Calculated properties

Q: What does transition-state theory on RPBE with PBEsol's prefactor give for an isolated Mn adatom at the A step of stepped Hf(0001) (square microfacet) (remark: the same calculation in r2SCAN+rVV10 missed its lab check on barriers; the program warned about an electronic state; functionals disagree on its spin; the slab's magnetism may be an artefact; the prefactor is assumed, and may be tenfold off)?
A: The hop frequency per pathway for crossing the descending step at 25 °C is 0.0011 s⁻¹, the hop frequency per pathway for crossing the descending step at 100 °C is 1.2 s⁻¹, the hop frequency per pathway for crossing the descending step at 250 °C is 3600 s⁻¹ and the hop frequency per pathway for crossing the descending step at 400 °C is 310000 s⁻¹.

Q: What does transition-state theory on r2SCAN+rVV10 with PBEsol's prefactor give for an adsorbed Fe monomer at a type-B step (triangular microfacet) on Ru(0001) (remark: this method missed its lab check on barriers; the program warned about an electronic state; the slab's magnetism may be an artefact)?
A: The hop frequency per pathway for crossing the descending step at 25 °C is 0.11 s⁻¹, the hop frequency per pathway for crossing the descending step at 100 °C is 52 s⁻¹, the hop frequency per pathway for crossing the descending step at 250 °C is 61000 s⁻¹ and the hop frequency per pathway for crossing the descending step at 400 °C is 3.1e+06 s⁻¹.

Q: What does transition-state theory on r2SCAN+rVV10 give for an isolated Cr adatom at the A step of stepped Au(111) (square microfacet) (remark: this method missed its lab check on barriers)?
A: The hop frequency per pathway for crossing the descending step at 25 °C is 820000 s⁻¹, the hop frequency per pathway for crossing the descending step at 100 °C is 1.6e+07 s⁻¹, the hop frequency per pathway for crossing the descending step at 250 °C is 4.9e+08 s⁻¹ and the hop frequency per pathway for crossing the descending step at 400 °C is 3.2e+09 s⁻¹.

Q: What does transition-state theory on RPBE with r2SCAN+rVV10's prefactor give for an isolated Zr adatom at the A step of stepped Al(111) (square microfacet) (remark: the same calculation in r2SCAN+rVV10 missed its lab check on barriers; the adatom is metastable, as it's lower once it enters or rearranges the surface)?
A: The hop frequency per pathway for crossing the descending step at 25 °C is 2.9e-08 s⁻¹, the hop frequency per pathway for crossing the descending step at 100 °C is 0.00028 s⁻¹, the hop frequency per pathway for crossing the descending step at 250 °C is 9.8 s⁻¹ and the hop frequency per pathway for crossing the descending step at 400 °C is 3300 s⁻¹.

Task: estimate the transition-state theory on RPBE with r2SCAN+rVV10's prefactor result for a single Au adatom at a close-packed step of Pt(100) (remark: the same calculation in r2SCAN+rVV10 missed its lab check on barriers).
Answer: hop frequency per pathway for crossing the descending step at 25 °C 62000 s⁻¹, hop frequency per pathway for crossing the descending step at 100 °C 2e+06 s⁻¹, hop frequency per pathway for crossing the descending step at 250 °C 1e+08 s⁻¹ and hop frequency per pathway for crossing the descending step at 400 °C 9.4e+08 s⁻¹